the reaction Ru(CH2CCH2)* → Ru* + CH2CCH2* on Ru(0001)
functional: RPBE//rev-vdW-DF2
transition-state energy relative to the adsorbed reactant: 0.24 eV